Computed values

MEAM (force field) gives Ni$_{2}$CoFe$_{3}$ in P4/mmm a volume of 11.5 Å³/atom.

MS2 gives HfSiCSn in Pmm2 (with the lattice vectors of GeSiCSn) a computed band gap of 0.00 eV.

GLLB-SC gives Ge$_{2}$SnMgO$_{4}$ in P4mm (under 3 GPa pressure) a computed smallest direct gap of 3.334 eV.

LAK gives Ti2HfMoC4 in P2/m a density of states within about 0.2 eV of the Fermi level of 0.358 states/eV per atom.